| formula | symmetry | system | functional | remark | result | measured |
|---|---|---|---|---|---|---|
| GdSnC | P4/nmm | - | PBEsol | without LO-TO splitting | ω_max(Γ) 465 cm⁻¹ | - |
| VMoSe4 | #187 | - | r2SCAN | - | net magnetization 0.17 Bohr magnetons per atom | - |
| cubic indium phosphide | #216 | uniaxial strain ε = +1.6% along [110] | PET-MAD-S 1.6 (machine-learned potential) | - | lattice thermal conductivity (κ_xx + κ_yy + κ_zz)/3 at 300 K 70.20 W/(m K); Tr(κ_L)/3 at 300 K with zero isotopic mass variance 70.83 W/(m K) | InP (F-43m): thermal conductivity 0.68 W/(cm K) (300 K, n-type) |
| ordered In0.6Ga0.4As0.2Sb0.8 | #160 | - | HISS+SOC | - | average volume per atom 30.6 Å³ per atom | - |
| half-Heusler TiPtGe | #216 | uniaxial strain ε = +1% along [111] | HSE06 | - | calculated minimum direct band gap 2.519 eV | - |
| Ca2CuO2F2 | #139 | - | vdW-DF2 | - | formation energy per atom -2.93 eV/atom | - |
| LuYO3 | P2/m | - | GAM | - | direction-averaged hole mass m_h (harmonic mean) 0.899 m0; VRH shear modulus G 34.46 GPa; E_VRH 95.38 GPa; highest zone-center phonon frequency of the computed cell 574.5 cm⁻¹; Poisson's ratio ν_H in the Hill approximation 0.384; polycrystalline longitudinal sound velocity 4.936 km s⁻¹ | - |
| Sr2SSe | P4/mmm | -2.25% biaxial strain in the (110) plane | optB86b-vdW | - | average volume per atom 27.6 Å³ per atom | - |
| TaNiGa | #216 | (001) plane strained biaxially by +2% | PBEsol | - | average volume per atom 15.6 Å³ per atom | - |
| MgScAgNi | F-43m | - | HSE06 | without LO-TO splitting | ω_max(Γ) 262 cm⁻¹ | - |
| HfSiP2 | #6 | - | BEEF-vdW | - | average volume per atom 16.6 Å³ per atom | - |
| Zn3Al3Sb2AsSe3 | #8 | - | vdW-DF3-opt2 | - | mixing energy relative to ZnAlAsSe and ZnAlSbSe in the R3m structure 0.923 meV per atom | - |
| Y3AgAuIn | #139 | - | SevenNet-0 (machine-learned potential) | - | VRH shear modulus G 11.70 GPa; E_VRH 33.16 GPa; highest zone-center phonon frequency of the computed cell 144.4 cm⁻¹; mixing energy relative to Y3Ag2In and Y3Au2In in the P4/mmm structure 1.846 meV per atom; Poisson's ratio ν_H in the Hill approximation 0.417; polycrystalline longitudinal sound velocity 3.285 km s⁻¹ | - |
| Ni7PdSi4 | #121 | - | HSE12 | - | average volume per atom 12.4 Å³ per atom | - |
| V2Zn3 | #2 | - | r2SCAN | - | near-Fermi-level density of states (DOS, window half-width ≈ 0.4 eV) 0.512 states/eV per atom; spin polarization near the Fermi level -13.21 %; highest spin moment of any atom 0.520 Bohr magnetons | - |
| Zn3STe2 | #44 | - | PET-MAD-S 1.6 (machine-learned potential) | - | formation energy per atom -0.70 eV/atom | - |